First-principles data

Within DFT (LDA), Sc2Te3 (R-3m) is found to have a formation energy of -1.23 eV per atom.